Calculated properties

Compound, System, Functional, Remark, Result
the second transition state in the aqueous cleavage of the Si-O bond of Si(OSiH3)(OH)2-OSiH3 (a cluster model of SiO2) by water, "1 further explicit water, in pure water, associative path; at this point: Si-O breaks", ωB97M-V/SMD//B3LYP-D4, -, bond order (Wiberg) of the Si–O linkage to the departing fragment 0.22; intrinsic atomic orbital (IAO) charge on the Si center 1.90 e; IAO partial charge of the leaving oxygen atom -0.86 e
"thermal (plasma-free) ALD of Ni on Ni(111), NiCl₂ + CH₃CH(CH₃)OH chemistry", "doses: 10 Pa for 2 s then 100 Pa for 10 s, with 5 s purges", a mean-field microkinetic model on optB88-vdW//rev-vdW-DF2 (worse than guessing on published processes), "this model missed its lab check; growth may be false or begin too cold, as the functionals may put it too far downhill; no growth of Ni, with solid NiCl2 favoured", "net GPC (Ni, 200 °C) 0.00 atoms/nm²"